* Co3Cu3Sb2 (P4mm): PET-OMat-S (machine-learned potential) (remark: without LO-TO splitting) highest phonon wavenumber at q = 0 (without LO–TO splitting) 239 cm⁻¹
* HfSiO4 (hafnium silicate) (P2), uniaxial [010] strain of -2.25%: r²SCAN longest Si bond length in the first coordination shell 1.628 Å, average strain perpendicular to the loading direction 0.975 %